Computed values

| crystal | case | theory | remark | result |
|---|---|---|---|---|
| gas-phase dissociative electron attachment e⁻ + Co(NMe2)2 → Co(NMe2) + NMe2⁻ | - | r2SCAN-D4//ωB97X-D3(BJ) | not checked against measurements; a ground state's spin is unsure | 0 K thermochemical limit for the reaction 2.50 eV |
| VN(001)/wz-AlN(0001)/VN(001) stack in short circuit | sharp-interface monodomain model, 8 cation planes, VN (NaCl prototype, Fm-3m) strained to the film's in-plane cell | PBEsol on r2SCAN+rVV10 geometries | the same calculation in HSE06 missed its lab check; the electrode is strained by up to 7.3%; an electrode reconstructed; sensitive to spin | Schottky barrier for electrons ΦBn (P away from the contact) 1.65 eV; electron barrier height for polarization directed toward the interface 1.78 eV; hole Schottky barrier height with polarization pointing away from the interface 2.57 eV; hole barrier Φh at the interface with positive bound polarization charge 2.45 eV |